{"compound": "triclinic GeTe2Se2S6O18F6", "space_group": "P-1", "method": "HSE06+D3", "formation energy from the elements [eV per atom]": -1.31}
{"compound": "Ca3Tm12H4O12F14", "space_group": "P-3m1", "method": "HSE06 hybrid DFT", "remark": "4f levels left out", "calculated E_g (direct) [eV]": 4.56, "calculated band-gap energy (incl. SOC) [eV]": 2.43}
{"compound": "monoclinic scandium titanium nitride (ScTi3N3)", "space_group": "Cm", "method": "r2SCAN meta-GGA", "density ρ [g/cm³]": 4.80, "DOS at the Fermi level [per eV per atom]": 0.405}
{"compound": "orthorhombic HfIr intermetallic", "space_group": "Cmcm", "method": "r2SCAN meta-GGA", "mean atomic volume [Å^3/atom]": 17.8}
{"compound": "hexagonal niobium vanadium boride (Nb3VB8)", "space_group": "P6/mmm", "system": "(11-28) slab", "method": "r2SCAN meta-GGA", "surface energy per unit area [J m-2]": 2.14}
{"compound": "trigonal Tm2CdO2Cl4", "space_group": "P-3m1", "method": "r²SCAN+D4, from the elastic constants", "compressional wave speed in the polycrystal [km s⁻¹]": 3.12, "shear-wave speed in the polycrystal [km s⁻¹]": 1.74, "Debye temperature θ_D calculated from elastic constants [K]": 184}
{"compound": "tetragonal NaBaTaNbO5N", "space_group": "P4mm", "method": "r²SCAN+rVV10", "net magnetization [Bohr magnetons per atom]": 0.00}
{"compound": "rhombohedral potassium vanadium oxide (KVO2)", "space_group": "R-3m", "system": "temperature: 300", "method": "Boltzmann equation in PET-OMat, on a structure that the potential relaxed and DFT didn't", "directionally averaged lattice contribution to the thermal conductivity at 300 K (MLFF + BTE) [W/(m K)]": 5.44, "κ_L along the highest-κ_L direction (BTE, MLIP, 300 K) [W/(m K)]": 5.86, "min. principal κ_L (300 K, BTE, MLIP) [W/(m K)]": 4.58, "κ_ph anisotropy ratio (max/min, 300 K, MLFF + BTE)": 1.28, "isotropic average of κ_l at 300 K in the absence of isotopic disorder (MLFF-based Boltzmann transport calculation) [W/(m K)]": 5.46, "mean ratio of phonon linewidth to phonon frequency at 300 K from the Boltzmann equation with MLIP force constants [%]": 4.29}
{"compound": "orthorhombic CuSbTe2", "space_group": "Pnma", "system": "temperature: 600, bands: hse06, carriers: electrons, doping: 19", "method": "r²SCAN's bands fitted to HSE06's (with spin-orbit coupling)", "HSE06+SOC band gap of the bands used [eV]": 0.63}
{"compound": "trigonal PbSb4Te7", "space_group": "P-3m1", "method": "rev-vdW-DF2", "density ρ [g/cm³]": 6.66, "energy above the lowest-energy combination of other phases [meV atom⁻¹]": 9}
{"compound": "hexagonal beryllium gallium nitride (Be2GaN)", "space_group": "P63/mmc", "method": "r2SCAN meta-GGA", "net magnetization [Bohr magnetons per atom]": 0.00}
{"compound": "rhombohedral aluminum silicide (Al4Si)", "space_group": "R-3m", "method": "r2SCAN meta-GGA", "mean atomic volume [Å^3/atom]": 15.4}
{"compound": "monoclinic LiSbO2", "space_group": "C2/c", "method": "r²SCAN+rVV10", "mean atomic volume [Å^3/atom]": 14.1}
{"compound": "monoclinic titanium tin oxide (Ti2SnO6)", "space_group": "C2/c", "method": "r2SCAN meta-GGA", "mean atomic volume [Å^3/atom]": 11.1}
{"compound": "tetragonal MgCoIn intermetallic", "space_group": "P42/mmc", "system": "(1 0 0) slab", "method": "r2SCAN meta-GGA", "surface energy per unit area [J m-2]": 1.06}
{"compound": "cubic Cu2O(SeO3)", "system": "temperature: 300", "method": "r²SCAN+U", "remark": "without scattering by spins", "maximum directional κ_L at 300 K from the r2SCAN+U phonon Boltzmann transport equation [W/(m K)]": 0.77, "orientation-averaged κ_ph at 300 K with all elements monoisotopic (Boltzmann transport, r2SCAN with a Hubbard U correction) [W/(m K)]": 0.77, "a-axis lattice thermal conductivity κ_lat at 300 K (r2SCAN+U, phonon BTE) [W/(m K)]": 0.77, "b-axis lattice thermal conductivity κ_l at T = 300 K from Boltzmann transport theory at the r²SCAN+U level [W/(m K)]": 0.77, "lattice thermal conductivity along the c axis at 300 K (BTE, r2SCAN+U) [W/(m K)]": 0.77}